{"formula": "amorphous SiO2 with 4.1 OH per nm²", "case": "reaction O-[C4H12NSi]* + MoF6 → O-MoF5* + [C4H12NSi]F at a full inhibitor layer of bis(dimethylamino)dimethylsilane (bound by SiMe2(NMe2)2 + H* → SiC4H12N* + C2H7N; 2.1 per nm²), less one molecule per cell,, 1.45 nm² cell", "xc": "r2SCAN+rVV10", "remark": "not checked against measurements; its electronic state is in doubt; one patch of a glass that a learned potential made; the reference layer relaxed to a lower form; the slab has a lower form", "transition-state energy (relative to the separated reactants) [eV]": 1.42, "activation barrier (from the adsorbed state) [eV]": 1.90}
{"formula": "P-doped silica glass (PSG, atomic P/Si = 1/8, Si32P4O74 supercell)", "case": "reaction P-O + HF → P-F + H-O of one molecule with one P-O bond, at one 1.59 Å bond picked for a low product, with the attacked P bonded to 4 O, and the leaving O to 2 P at an angle of 132° to the bond", "xc": "r2SCAN+rVV10", "remark": "barely checked against measurements; the glass is a bond-switching model; other bonds change too; probably about 0.2 eV too low, to judge by coupled cluster on molecules; the highest of 2 saddles; the H passes by way of another atom; a higher saddle may lie on the way", "transition-state energy (relative to the free gas and the empty glass) [eV]": 0.84, "activation barrier (from the molecule's lowest state beside the bond) [eV]": 1.59}
{"formula": "fluorinated silica glass (SiOF) at 7 at.% F (simulated as Si36F8O68)", "case": "reaction Si-F + HF → Si-F + HF of one molecule with one Si-F bond, at one 1.58 Å bond picked for a low transition state, with the attacked Si bonded to F at 1.58, O at 1.60, O at 1.61 and O at 1.61 Å, and the leaving F to Si at 1.58 Å, the 2nd of 2 such", "xc": "r2SCAN+rVV10", "remark": "barely checked against measurements; the glass is a bond-switching model; probably about 0.2 eV too low, to judge by coupled cluster on molecules", "transition-state energy (relative to the free gas and the empty glass) [eV]": 1.03, "activation barrier (from the molecule's lowest state beside the bond) [eV]": 1.50}
{"formula": "bare (100) face of TiN", "case": "reaction Mo(NtBu)2(NMe2)2 → Mo(NtBu)2(NMe2)* + NMe2* (Mo(NtBu)2(NMe2)2 = bis(tert-butylimido)bis(dimethylamido)molybdenum) at a full inhibitor layer of 3-hexyne (bound by hexyne → C6H9* + ½ H2; 2.8 per nm²), less one molecule per cell,, 1.78 nm² cell", "xc": "optB88-vdW//r2SCAN+rVV10", "remark": "not checked against measurements; from a constrained structure, not a true saddle", "transition-state energy (relative to the separated reactants) [eV]": 0.26, "activation barrier (from the adsorbed state) [eV]": 1.58, "shift of the transition-state energy by the inhibitor (inhibited less uninhibited surface, each at its best site) [eV]": 2.88}
{"formula": "bare Cu(111)", "case": "reaction C2H3O2* + H2O → AcOH + OH* at a full inhibitor layer of acetic acid (bound by AcOH → C2H3O2* + ½ H2; 6.7 per nm²), 1.48 nm² cell", "xc": "rev-vdW-DF2//r2SCAN+rVV10", "remark": "r2SCAN+rVV10 missed its lab check on layers' densities and losses", "transition-state energy (relative to the separated reactants) [eV]": 0.15, "reaction energy (from the separated reactants to the adsorbed products) [eV]": -0.26, "reaction energy (from the separated reactants to the separated products) [eV]": 0.58, "desorption energy of the gaseous product [eV]": 0.83}
{"formula": "amorphous Si36N22C28H54 (SiCN:H, [H] = 39 at.%)", "case": "reaction Si-C + H2 → Si-H + H-C of one molecule with one Si-C bond, at one 1.89 Å bond picked for a low product, with the attacked Si bonded to 1 H, 1 N and 2 C, and the leaving C to 1 H and 3 Si at angles of 90°, 110° and 146° to the bond", "xc": "PBE0-D3(BJ) on r2SCAN+rVV10 geometries", "remark": "barely checked against measurements; the glass is a bond-switching model; probably about 0.2 eV too low, to judge by coupled cluster on molecules", "transition-state energy (relative to the free gas and the empty glass) [eV]": 2.22, "activation barrier (from the molecule's lowest state beside the bond) [eV]": 2.35}
{"formula": "amorphous Al2O3 surface bearing 7.2 OH groups per nm²", "case": "reaction O-H* + Hf(NMe2)4 → O-Hf(NMe2)3* + HNMe2 (Hf(NMe2)4 = tetrakis(dimethylamido)hafnium) at a full inhibitor layer of aniline (bound by aniline + OH* → C6H6N* + H2O; 4.5 per nm²), less one molecule per cell,, 1.11 nm² cell", "xc": "optB88-vdW//r2SCAN+rVV10", "remark": "not checked against measurements; from a constrained structure, not a true saddle; one patch of a glass that a learned potential made; the slab has a lower form", "transition-state energy (relative to the separated reactants) [eV]": 3.65, "activation barrier (from the adsorbed state) [eV]": 4.65}
{"formula": "amorphous HfO2 surface bearing 6.7 OH groups per nm²", "case": "reaction O-H* + Hf(NMe2)4 → O-Hf(NMe2)3* + HNMe2 (Hf(NMe2)4 = tetrakis(dimethylamido)hafnium) at a full inhibitor layer of methoxytrimethylsilane (bound by SiMe3(OMe) + H* → SiC3H9* + CH4O; 2.5 per nm²), 1.19 nm² cell", "xc": "HSE06-D3(BJ)//r2SCAN+rVV10", "remark": "not checked against measurements; a surface atom is drawn up, over an unknown barrier; one patch of a glass that a learned potential made; the top may be a constrained point on the way into the layer", "transition-state energy (relative to the separated reactants) [eV]": 0.68, "activation barrier (from the adsorbed state) [eV]": 1.70, "shift of the transition-state energy by the inhibitor (inhibited less uninhibited surface, each at its best site) [eV]": 2.73}
{"formula": "ZrSiO4 in non-crystalline form", "case": "reaction Zr-O + H2O → Zr-OH + H-O of one molecule with one Zr-O bond, lowest found in a search over such bonds", "xc": "r2SCAN+rVV10", "remark": "barely checked against measurements; a learned potential made the glass; probably about 0.2 eV too low, to judge by coupled cluster on molecules; the search is unsure in glasses with a metal; the attacked bond doesn't fully break", "transition-state energy (relative to the free gas and the empty glass) [eV]": -1.01}
{"formula": "amorphous Si3N4, surface groups: 4.3 NH2/nm² + 4.3 NH/nm²", "case": "reaction [C4H10O3Si]H* + RuO4 → [C4H10O3Si]ORuO2(OH)* at a full inhibitor layer of butyltrihydroxysilane (bound by Si(nBu)(OH)3 + NH2* → SiC4H11O3* + NH3; 3.4 per nm²), 1.16 nm² cell", "xc": "r2SCAN+rVV10", "remark": "not checked against measurements; its edge-sharing tetrahedra may be unusually reactive; one patch of a glass that a learned potential made; the slab has a lower form", "transition-state energy (relative to the separated reactants) [eV]": 0.43, "activation barrier (from the adsorbed state) [eV]": 0.88, "reaction energy (from the separated reactants to the adsorbed products) [eV]": -1.30}
{"formula": "TiSi2O6 in non-crystalline form", "case": "reaction Ti-O + H2O → Ti-OH + H-O of one molecule with one Ti-O bond, at one 2.18 Å bond picked for a low transition state and for a low product, with the attacked Ti bonded to 6 O, and the leaving O to 3 Ti at angles of 92° and 98° to the bond", "xc": "rev-vdW-DF2 on r2SCAN+rVV10 geometries", "remark": "barely checked against measurements; a learned potential made the glass; other bonds change too; probably about 0.2 eV too low, to judge by coupled cluster on molecules; the search is unsure in glasses with a metal", "transition-state energy (relative to the free gas and the empty glass) [eV]": -0.36, "activation barrier (from the molecule's lowest state beside the bond) [eV]": 0.52}
{"formula": "amorphous SiOₓ with x = 1.5 (modelled as Si44O66)", "case": "reaction Si-O + H2O → Si-OH + H-O of one molecule with one Si-O bond, mean over 3 typical bonds", "xc": "rev-vdW-DF2 on r2SCAN+rVV10 geometries", "remark": "barely checked against measurements; the glass is a bond-switching model; probably about 0.2 eV too low, to judge by coupled cluster on molecules; at some sites the attacked bond doesn't fully break; at some sites a higher saddle may lie on the way", "transition-state energy (relative to the free gas and the empty glass) [eV]": 1.36, "activation barrier (from the molecule's lowest state beside the bond) [eV]": 1.64}
{"formula": "hydrogenated a-C containing 36 atom % H (C96H54 supercell)", "case": "reaction C=C + H2O → C(OH)-CH of one molecule with one C=C bond, mean over 3 typical bonds", "xc": "rev-vdW-DF2 on r2SCAN+rVV10 geometries", "remark": "barely checked against measurements; the glass is a bond-switching model; probably about 0.2 eV too low, to judge by coupled cluster on molecules", "transition-state energy (relative to the free gas and the empty glass) [eV]": 2.53, "activation barrier (from the molecule's lowest state beside the bond) [eV]": 2.35}
{"formula": "Ru (0001), bare", "case": "reaction Ru(EtCp)2 → C14H17Ru* + H* (by C-H scission; Ru(EtCp)2 = bis(ethylcyclopentadienyl)ruthenium) at a full inhibitor layer of hexanethiol (bound by HexSH → C6H13S* + ½ H2; 5.7 per nm²), 1.57 nm² cell", "xc": "r2SCAN+rVV10", "remark": "not checked against measurements; a structure isn't fully relaxed; from a constrained structure, not a true saddle; the inhibitors move aside, over an unknown barrier", "transition-state energy (relative to the separated reactants) [eV]": 5.72, "activation barrier (from the adsorbed state) [eV]": 6.13, "shift of the transition-state energy by the inhibitor (inhibited less uninhibited surface, each at its best site) [eV]": 8.01}
{"formula": "Mo (110), bare", "case": "reaction Mo(MeCp)(CO)2(NO) → Mo(MeCp)(CO)2(NO)* (between the inhibitors; Mo(MeCp)(CO)2(NO) = dicarbonyl(methylcyclopentadienyl)(nitrosyl)molybdenum) at a full inhibitor layer of (dimethylamino)trimethylsilane (bound by SiMe3(NMe2) → SiC5H14N* + ½ H2; 2.0 per nm²), 1.54 nm² cell", "xc": "optB88-vdW//r2SCAN+rVV10", "remark": "not checked against measurements; the inhibitors move aside, over an unknown barrier; the top may be a constrained point on the way into the layer", "transition-state energy (relative to the separated reactants) [eV]": -0.30, "activation barrier (from the adsorbed state) [eV]": 0.35}
{"formula": "bare W(110)", "case": "reaction HfCl4 → HfCl3* + Cl* at a full inhibitor layer of 2,2,6,6-tetramethyl-3,5-heptanedione (enol) (bound by Hthd → C11H19O2* + ½ H2; 1.3 per nm²), less one molecule per cell,, 1.48 nm² cell", "xc": "r2SCAN+rVV10", "remark": "not checked against measurements", "transition-state energy (relative to the separated reactants) [eV]": -3.04, "activation barrier (from the adsorbed state) [eV]": 0.24, "shift of the transition-state energy by the inhibitor (inhibited less uninhibited surface, each at its best site) [eV]": -0.02, "reaction energy (from the separated reactants to the adsorbed products) [eV]": -3.19}
{"formula": "Cu2O(100) with 5.6 bridging OH per nm² (a model of copper's native oxide)", "case": "reaction O-H* + HfCl4 → O-HfCl3* + HCl at a full inhibitor layer of (dimethylamino)trimethylsilane (bound by SiMe3(NMe2) + H* → SiC3H9* + C2H7N; 2.8 per nm²), less one molecule per cell,, 1.43 nm² cell", "xc": "HSE06-D3(BJ)//r2SCAN+rVV10", "remark": "not checked against measurements", "transition-state energy (relative to the separated reactants) [eV]": -0.71, "activation barrier (from the adsorbed state) [eV]": 1.00, "shift of the transition-state energy by the inhibitor (inhibited less uninhibited surface, each at its best site) [eV]": 0.22, "reaction energy (from the separated reactants to the adsorbed products) [eV]": -0.85, "reaction energy (from the separated reactants to the separated products) [eV]": -0.71}
{"formula": "amorphous Ta2O5 surface bearing 4.7 OH groups per nm²", "case": "reaction O-H* + MoCl5 → O-MoCl4* + HCl at a full inhibitor layer of acetylacetone (enol) (bound by Hacac + OH* → C5H7O2* + H2O; 3.1 per nm²), less one molecule per cell,, 1.27 nm² cell", "xc": "r2SCAN+rVV10", "remark": "not checked against measurements; one patch of a glass that a learned potential made; the slab has a lower form", "transition-state energy (relative to the separated reactants) [eV]": -0.77, "activation barrier (from the adsorbed state) [eV]": 0.66, "shift of the transition-state energy by the inhibitor (inhibited less uninhibited surface, each at its best site) [eV]": 1.38, "reaction energy (from the separated reactants to the adsorbed products) [eV]": -1.68, "reaction energy (from the separated reactants to the separated products) [eV]": -1.33}
{"formula": "hydroxylated m-ZrO2(-111) slab carrying 4.5 bridging OH per nm²", "case": "reaction O-H* + MoCl5 → O-MoCl4* + HCl at a full inhibitor layer of aniline (bound by aniline + OH* → C6H6N* + H2O; 2.3 per nm²), 1.33 nm² cell", "xc": "optB88-vdW//r2SCAN+rVV10", "remark": "not checked against measurements; from a constrained structure, not a true saddle", "transition-state energy (relative to the separated reactants) [eV]": -0.58, "activation barrier (from the adsorbed state) [eV]": 1.26, "shift of the transition-state energy by the inhibitor (inhibited less uninhibited surface, each at its best site) [eV]": 1.29}
{"formula": "a-SiN:H with 20 at.% H (Si44N62H26 model)", "case": "reaction Si-H + HF → Si-F + H2 of one molecule with one Si-H bond, at one 1.47 Å bond picked as typical, with the attacked Si bonded to H at 1.47, N at 1.74, N at 1.75 and N at 1.77 Å, and the leaving H to 1 Si", "xc": "r2SCAN+rVV10", "remark": "barely checked against measurements; the glass is a bond-switching model; probably about 0.2 eV too low, to judge by coupled cluster on molecules", "transition-state energy (relative to the free gas and the empty glass) [eV]": 1.18, "activation barrier (from the molecule's lowest state beside the bond) [eV]": 1.97}
{"formula": "Co (0001), bare", "case": "reaction Ru(EtCp)2 → C14H17Ru* + H* (by C-H scission; Ru(EtCp)2 = bis(ethylcyclopentadienyl)ruthenium) at a full inhibitor layer of bis(dimethylamino)dimethylsilane (bound by SiMe2(NMe2)2 → SiC6H17N2* + ½ H2; 0.7 per nm²), 1.47 nm² cell", "xc": "r2SCAN+rVV10", "remark": "not checked against measurements; the inhibitors move aside, over an unknown barrier", "transition-state energy (relative to the separated reactants) [eV]": -0.74, "shift of the transition-state energy by the inhibitor (inhibited less uninhibited surface, each at its best site) [eV]": -0.13}
{"formula": "La2Si2O7 in non-crystalline form", "case": "reaction Si-O + H2O → Si-OH + H-O of one molecule with one Si-O bond, at one 1.64 Å bond picked as typical, with the attacked Si bonded to 4 O, and the leaving O to 1 Si and 2 La at angles of 95° and 118° to the bond", "xc": "r2SCAN+rVV10", "remark": "barely checked against measurements; a learned potential made the glass; other bonds change too; probably about 0.2 eV too low, to judge by coupled cluster on molecules; the search is unsure in glasses with a metal; the highest of 3 saddles; a higher saddle may lie on the way", "transition-state energy (relative to the free gas and the empty glass) [eV]": 1.13}
{"formula": "amorphous TiO2 surface bearing 4.1 OH groups per nm²", "case": "reaction [C4H9O3P]H* + MoO2Cl2 → [C4H9O3P]MoO2Cl* + HCl at a full inhibitor layer of butylphosphonic acid (bound by BuPO3H2 + OH* → PC4H10O3* + H2O; 3.4 per nm²), 1.46 nm² cell", "xc": "rev-vdW-DF2//r2SCAN+rVV10", "remark": "not checked against measurements; from a constrained structure, not a true saddle; one patch of a glass that a learned potential made; the products lie above the transition state", "transition-state energy (relative to the separated reactants) [eV]": -0.19}
{"formula": "amorphous Si4O5N2", "case": "reaction Si-O + H2O → Si-OH + H-O of one molecule with one Si-O bond, lowest found in a search over such bonds", "xc": "PBE0-D3(BJ) on r2SCAN+rVV10 geometries", "remark": "barely checked against measurements; a learned potential made the glass; probably about 0.2 eV too low, to judge by coupled cluster on molecules", "transition-state energy (relative to the free gas and the empty glass) [eV]": -0.01}
{"formula": "organosilicate glass (SiCOH) with one methyl group to each Si (modelled as Si22C22O33H66)", "case": "reaction Si-CH3 + NH3 → Si-NH2 + CH4 of one molecule with one Si-CH3 bond, lowest found in a search over such bonds", "xc": "rev-vdW-DF2 on r2SCAN+rVV10 geometries", "remark": "barely checked against measurements; the glass is a bond-switching model; probably about 0.2 eV too low, to judge by coupled cluster on molecules; the molecule may have easier ways to react", "transition-state energy (relative to the free gas and the empty glass) [eV]": 1.62}
{"formula": "porous organosilicate glass (SiCOH) with two methyl groups to three Si (modelled as Si27C18O45H54)", "case": "reaction Si-CH3 + H2 → Si-H + CH4 of one molecule with one Si-CH3 bond, mean over 3 typical bonds", "xc": "r2SCAN+rVV10", "remark": "barely checked against measurements; the glass is a bond-switching model; probably about 0.2 eV too low, to judge by coupled cluster on molecules", "transition-state energy (relative to the free gas and the empty glass) [eV]": 2.96, "activation barrier (from the molecule's lowest state beside the bond) [eV]": 3.03}